Calculated properties

a-Ga-Zn-O (cation ratio Ga:Zn = 1:5), H atom (of a hydroxyl; nearest O at 0.987 and 1.73 Å; its O has Zn at 2.01 Å (which has 4 O), Zn at 2.04 Å (4 O), Zn at 2.24 Å (5 O)) at interstitial H (charge -1; as a hydroxyl; nearest metals Zn at 2.3 Å, Zn at 2.3 Å, Ga at 2.4 Å, Zn at 2.4 Å and Zn at 2.6 Å)
functional: LAK on r2SCAN geometries
remark: such values missed their lab check, which had only other elements; a learned potential made the glass; it may ionize in a larger cell; metals trap two of the electrons, and in HSE06 such forms are almost never as stable as charge +1
²H quadrupole coupling C_Q (eQV_zz/h): 0.220 MHz
asymmetry parameter η of the electric field gradient tensor: 0.09

cubic tantalum carbide TaC in Fm-3m, #225, in tension along [100], other stresses relaxed
functional: DFT (r2SCAN)
remark: past the first instability in r2SCAN
true tensile stress at 5% strain: 26.8 GPa

the aqueous cleavage of the W-N bond of WO2(OH)-NHWO2OH (a cluster model of the oxidised surface of a nitride of W) by water, 3 further explicit waters, in pure water, hydrolysis
functional: ωB97M-V/C-PCM//B3LYP-D4
remark: this method missed its lab check; includes the metal's uptake of water; the metal may hold too few waters; forms with a further bridge, which can be much lower, were left out
ΔG of the reactant complex vs. separated reactants (25 °C): -86.6 kJ mol⁻¹
activation free energy ΔG‡ for breaking the W-N bond at 25 °C (referenced to infinitely separated reactants): -53.7 kJ mol⁻¹
relative free energy of the product complex (PC) at 25 °C, with the sum of the isolated reactants set to zero: -118.0 kJ mol⁻¹

amorphous Ga2O3, one N2 molecule, at one cell's bottleneck, in a ring of 5 Ga and 5 O atoms, centred 1.44 Å from the nearest atom of the undisturbed glass, closest contact N to Ga 2.26 Å, at the transition state
functional: r2SCAN+rVV10
remark: a learned potential made the glass; bonds of the glass change; for the intact gas, which may also react with the glass; a lower path may be missing
highest harmonic frequency from the guest-only partial Hessian: 2360 cm⁻¹
2nd highest harmonic frequency from the guest-only partial Hessian: 410 cm⁻¹
harmonic wavenumber ν̃ of the 3rd highest guest mode in a rigid glass matrix: 340 cm⁻¹
4th highest harmonic eigenfrequency of the guest with the glass immobilised: 310 cm⁻¹
5th highest harmonic eigenfrequency of the guest with the glass immobilised: 210 cm⁻¹

pristine bixbyite In2O3(111) surface, ligand transfer O* + CF4 → O-CF3* + F*, which hands F to a top In atom (originally bonded to 5 O), 1.78 nm² cell
functional: rev-vdW-DF2//r2SCAN+rVV10
remark: not checked against measurements; the ligand ends on another atom
activation energy from the adsorbed state: 2.31 eV
relative energy of the transition state, with the separated reactants as zero: 2.10 eV
reverse barrier: 3.79 eV
effective activation energy Ea,eff (largest uphill climb from any state to a later one): 2.31 eV

W at the Rh/TaN coincidence phase boundary, (111) plane of Rh against the N-terminated (0001) plane of WC-type TaN, one solute atom per 1.00 nm², matched at 16:13 surface cells, rotated by 13.9°, TaN strained by 1.5% and 1.5%
functional: DFT (r2SCAN)
remark: this method missed its lab check; an idealized interface, with no sites tried inside the TaN; the host has moments that may be an artifact; may not be fully relaxed; the fracture surfaces are metastable
free-surface minus interface segregation energy per solute atom (Rice-Wang, negative = embrittling), with the solute on the TaN fracture surface: 1.17 eV
shift in the work of separation per unit interface area due to segregation, for cleavage leaving the solute on TaN: 0.19 J/m^2

transition state of nitrogen in-diffusion at the (10-10) surface of ruthenium, the most weakly bound atom of an adsorbed layer of 10.1 N atoms/nm² (7 per cell), with the others left on the surface, between its most stable site on the surface and that up to 2.15 Å deep
functional: rev-vdW-DF2
remark: the saddle leads to a state with another adatom moved
h_N above the clean-surface top atomic plane: -0.33 angstrom
closest nitrogen–ruthenium contact distance: 1.90 angstrom
distance from N to its nearest N neighbor in the adlayer: 3.13 angstrom
N Bader charge: -0.95 e

Y2O3 (amorphous), reaction Y-O + H2 → Y-H + H-O of one molecule with one Y-O bond, at one 2.32 Å bond picked for a low transition state, with the attacked Y bonded to 6 O, and the leaving O to 3 Y at angles of 96° and 131° to the bond, with the molecule beside it, before it reacts
functional: r2SCAN+rVV10
remark: a learned potential made the glass; other bonds change too
d(Y–O) between the attacked and leaving atoms: 3.17 angstrom
interatomic distance from the attacked Y center to the attacking H of the reacting molecule: 2.68 angstrom
r(attacking H···transferred H): 0.77 angstrom
distance between the leaving O and the transferred H: 1.96 angstrom

SiH2Cl2* → SiH2Cl* + Cl* on Si-terminated TaSi2(10-12) with 9.2 Cl nm⁻² preadsorbed, 1.53 nm² cell
functional: optB88-vdW//rev-vdW-DF2
remark: not checked against measurements; the surface itself rearranges; the layer rearranges into a lower form than its reference; it may split as it lands; the layer rearranges into a higher form than its reference, and a lower one may exist; an adsorbed state may be short-lived; the layer has a lower arrangement that the search missed; may include a further rebuilding of the surface; the layer is metastable
reaction energy at infinite separation of the adsorbed species: 1.25 eV

diamond-cubic Ge in Fd-3m, #227, S_{Ge}–C_{Ge} center, at the measured lattice, charge +1, spin 1/2, about C3v symmetry, nucleus: Ge with 4 Ge at 2.44 to 2.45 Å, 6.37 Å from the atom with the most spin, mean of 3 alike
functional: hybrid DFT (HSE06)
remark: the isotropic part lacks core polarization
a_iso(⁷³Ge): -1.64 MHz
⁷³Ge dipolar hyperfine constant T (A∥ = a_iso + 2T): -0.35 MHz

gaseous Hf(NMe2)3(O2CH), name: tris(dimethylamido)(formato)hafnium
functional: ωB97M-V//ωB97X-D3(BJ)
cation relaxation energy (E_relaxed − E_neutral geometry): -0.78 eV

W(110)/m-HfO2(010)/W(110) stack with 5.6 extra O atoms per nm², H on O's site (1.8 Å into the monoclinic HfO2(010) from the electrode's outer plane; nearest its centre are H at 0.0 Å, W at 1.9 Å and Hf at 2.1 Å) in a stack
functional: PBEsol on r2SCAN geometries
remark: atoms' shifts narrowly missed their lab check; one small model of the interface; includes a wider rearrangement of the stack
initial-state contribution to the defect-induced O 1s binding-energy shift ΔEB of an individual atom 2.7 Å from the defect center (algebraically higher of 2 distinct shifts at that distance): -0.62 eV
change in initial-state W 4f binding energy caused by the defect at one atom 2.9 Å from its centre: -0.31 eV
change in initial-state O 1s binding energy caused by the defect at one atom 2.9 Å from its centre: -0.02 eV
change in initial-state O 1s binding energy caused by the defect at one atom 3.1 Å from its centre: -0.19 eV
change in initial-state W 4f binding energy caused by the defect at one atom 3.2 Å from its centre: 0.00 eV
defect-induced W 4f core-level binding energy shift (initial-state approximation, single atom at 3.3 Å from the defect centre, lower-valued of 2 groups there): -0.07 eV

Al(N(CH3)2)2(EtCp) adsorbed on Al/Ru-terminated RuAl(110)
functional: optB88-vdW//rev-vdW-DF2
remark: the same calculation in rev-vdW-DF2 missed its lab check; an adsorbate's ring lies on the surface, and has nearly left its metal
E_ads (negative if bound): -4.02 eV
formation energy relative to Al(s), CH4(g), NH3(g) and H2(g): 5.97 eV

orthorhombic hafnium oxide HfO2 in Pca2_1, #29, Ti_{Hf}–Mg_{Hf} center, charge -1, spin 1/2, about C1 symmetry, nucleus: Hf with 7 O at 2.03 to 2.27 Å, 2.24 Å from the atom with the most spin
functional: r2SCAN on HSE06 geometries
remark: this charge is never the stable one; the electron may be partly the host's own
Voronoi spin population of the atom: -0.012 electrons

otherwise H-covered Si(110), reaction GeCl3* + H* → GeCl2* + HCl(g) (elimination from an adsorbed fragment; the group's Cl leaves with the other site's H, and its Ge atom bonds to that site) at two bonded surface atoms (Ge-GeCl3 and Ge-H), 1.25 nm² cell
functional: r2SCAN+rVV10
remark: not checked against measurements
energy of the separated products relative to the initial state: 2.06 eV
reaction energy with the products still adsorbed: 1.81 eV
energy of desorption of the volatile reaction product: 0.25 eV

otherwise clean InP(110), reaction CH3* + H* → CH4(g) (recombinative desorption) at two top atoms that face each other across a trough (In-CH3 and P-H), 1.47 nm² cell
functional: transition-state theory on rev-vdW-DF2//r2SCAN+rVV10
remark: r2SCAN+rVV10 missed its lab check on barriers
log10(k/s⁻¹) at 400 °C: 5.0
log10(k/s⁻¹) at 550 °C: 6.3
log10(k/s⁻¹) at 700 °C: 7.2

hexagonal gallium sulfide GaS in P6_3/mmc, #194, β-GaS-type structure, in tension along [0001], other stresses relaxed
functional: r2SCAN+rVV10
remark: the structure may change to another form before the highest stress
gap between the layers (at 4.4% tensile strain): 3.515 Å
gap between the layers (at 5% tensile strain): 3.564 Å
gap between the layers (at 5.6% tensile strain): 3.610 Å
gap between the layers (at 6.2% tensile strain): 3.658 Å
gap between the layers (at 6.7% tensile strain): 3.694 Å
gap between the layers (at 7.5% tensile strain): 3.753 Å

Mo(110)-(2×1) with 0.5 ML of O in threefold hollow sites, Co atom (in C12H10Co2O6; bonded to 4 C and Co, and to 2 Mo of the surface) of reacted dicobalt hexacarbonyl tert-butylacetylene (rearranged), coverage 0.55 per nm²
functional: r2SCAN+rVV10
remark: other products may be lower
smallest bonded Co–C distance: 1.74 angstrom
largest bond length d(Co–C): 1.98 angstrom
interatomic distance between bonded Co atoms: 2.55 angstrom
distance from Co to the nearest surface Mo atom: 2.88 angstrom
longest adsorbate–surface Co–Mo bond: 2.98 angstrom
height relative to the topmost heavy atom of the surface before adsorption: 1.5 angstrom

Cu(100) (clean surface), ordered monolayer of the phosphonic acid C12H24F3O3P (R-PO(OH)2 → RPO3H* + ½ H2, R = 12,12,12-trifluorododecyl)
functional: BEEF-vdW on rev-vdW-DF2 geometries
remark: not checked against measurements; a small difference, which magnifies errors
ΔE_rxn per additional molecule for a coverage change from 3.16 to 3.94 nm⁻² (exothermic if negative): -2.1 eV
ΔE_rxn per additional molecule for a coverage change from 3.94 to 4.51 nm⁻² (exothermic if negative): -1.7 eV

amorphous Ga-Zn oxide (Ga:Zn = 5:1), O atom (bonded to 3 Ga; 2.19 Å from the defect) at an O vacancy with one H 2.9 Å away (charge -1; as H on metal; the missing O was bonded to 3 Ga; the metals nearest to the vacant site are Ga at 1.6 Å, Ga at 1.6 Å, Ga at 2.1 Å, Ga at 3.4 Å and Ga at 3.4 Å)
functional: DFT (r2SCAN)
remark: not checked against measurements; a learned potential made the glass; metals trap two of the electrons; without the cell's charged background, about 0.2 eV higher per unit of positive charge; with the core hole its sign may differ
initial-state O 1s binding energy relative to the average for oxygen in the defect-free film: 0.27 eV
initial-state O 1s core-level binding energy shift relative to the same atom in the defect-free structure: 0.24 eV

amorphous In-Zn oxide (In:Zn = 5:1), In atom (bonded to 6 O; 3.83 Å from the defect) at an O vacancy (charge +2; the missing O was bonded to 2 In and 2 Zn; nearest metals Zn at 2.3 Å, In at 2.4 Å, In at 2.4 Å, Zn at 2.7 Å and In at 3.8 Å)
functional: DFT (r2SCAN)
remark: such values missed their lab check, which had only other elements; a learned potential made the glass
C_Q (e²qQ/h) of ¹¹⁵In: 184 MHz
asymmetry parameter η of the electric field gradient tensor: 0.78

the gas-phase abstraction Sn(CH3)4 + CH3 → Sn(CH2)(CH3)3 + CH4
functional: ωB97M-V//ωB97X-D3(BJ)
transmission coefficient κ (Eckart tunneling, highest TS, 100 °C): 14
transmission coefficient κ (Eckart tunneling, highest TS, 200 °C): 4.6
transmission coefficient κ (Eckart tunneling, highest TS, 300 °C): 2.7
transmission coefficient κ (Eckart tunneling, highest TS, 400 °C): 2

zinc blende BN, point defect Mn_{B}, charge -1, spin 5/2, about Td symmetry, nucleus: B with 4 N at 1.56 to 1.57 Å, 4.42 Å from the atom with the most spin, mean of 12 alike
functional: hybrid DFT (HSE06)
e²qQ/h for ¹¹B: -0.14 MHz
Voronoi spin population of the atom: 0.001 electrons

clausthalite (PbSe), point defect Ru_{i}, with the pure elements as reservoirs
functional: rev-vdW-DF2 with HSE06 band edges
remark: a lower state may be missing; not checked against measurements
defect formation energy at mid-gap: 3.14 eV
stable charge state q at midgap EF: 1 e

4H-SiC, point defect Mo_{Si}, 4H polytype, charge +1, spin 1/2, on the quasi-cubic site of Si, about Cs symmetry, nucleus: C with 4 Si at 1.88 to 1.89 Å, 4.84 Å from the atom with the most spin, mean of 2 alike
functional: hybrid DFT (HSE06)
carbon-13 contact hyperfine coupling: 2.32 MHz
axial component b of the carbon-13 hyperfine tensor (A∥ = a + 2b): 0.49 MHz
Voronoi spin population of the atom: 0.004 electrons
p-projected spin magnetization within the atom's PAW sphere: 0.002 electrons

AlCl2F* → AlCl2* + F* on the Al-terminated NiAl(100) surface
functional: optB88-vdW//rev-vdW-DF2
remark: the same calculation in rev-vdW-DF2 missed its lab check
transition-state energy relative to the adsorbed reactant: 0.48 eV
transition-state level on the energy profile, with the gas-phase reactant as zero: -2.34 eV

WCl_ad → W_ad + Cl_ad on WSi2(112) (tetragonal, Si termination, preadsorbed O at 14.5 nm⁻²), 1.24 nm² cell
functional: harmonic transition-state theory on optB88-vdW//rev-vdW-DF2
remark: the same calculation in rev-vdW-DF2 missed its lab check on clean surfaces' barriers; the surface itself rearranges; the layer rearranges into a higher form than its reference, and a lower one may exist; the layer has a lower arrangement that the search missed; the barrier may be too high, as the path starts above the reactants' lowest state; may include a further rebuilding of the surface; no saddle, and the path may rise further
200 °C forward rate constant, log10(k/s⁻¹): 1.9
300 °C forward rate constant, log10(k/s⁻¹): 3.7
400 °C forward rate constant, log10(k/s⁻¹): 5.0

surface reaction SiH2I2* → SiHI2* + H* on silicon-terminated NiSi2(111) precovered with 7.8 CO/nm², 1.15 nm² cell
functional: rev-vdW-DF2
remark: this method missed its lab check on clean surfaces' barriers; the layer has a lower arrangement that the search missed; the surface itself rearranges; counts from the reactant's rearranged layer; the top may be too high, as its layer is in a higher form than the reactant's; the layer is metastable
transition-state level on the energy profile, with the gas-phase reactant as zero: 0.49 eV

zinc blende CdTe, point defect V_{Cd}, charge -2
functional: DFT (r2SCAN)
remark: such values missed their lab check, which had only other elements
initial-state Te 3d BE shift vs. the perfect crystal (avg. of 4 atoms, 2.6 Å from defect center): -0.97 eV
initial-state Cd 3d BE shift vs. the perfect crystal (avg. of 12 atoms, 4.5 Å from defect center): -0.61 eV

transition state for gas-phase ligand exchange between Al(CH3)2Cl and BCl3 to give Al(CH3)Cl2 and BCl2CH3, singlet path
functional: ωB97X-D3(BJ)
d(Al–C) of the breaking bond: 1.99 angstrom
breaking-bond Al-C MBO: 0.89
d(B–Cl) of the breaking bond: 1.83 angstrom
breaking-bond B-Cl MBO: 1.01
forming Al–Cl bond length: 2.43 angstrom
Mayer's bond order for the nascent aluminum-chlorine bond: 0.41

α-quartz GeO2, N_{O}–N_{O} center, charge -1, spin 1/2, about C1 symmetry, nucleus: Ge with 3 O at 1.74 to 1.77 Å and 1 N at 1.81 Å, 1.81 Å from the atom with the most spin
functional: r2SCAN on HSE06 geometries
remark: this charge is never the stable one
CQ(⁷³Ge): 29.9 MHz
Voronoi spin population of the atom: -0.005 electrons

gaseous AsN, name: arsenic mononitride
functional: binary-encounter-Bethe (BEB) theory on G0W0 levels//ωB97X-D3(BJ)
remark: this method missed its lab check
maximum total electron-impact ionization cross section: 5.49 Å²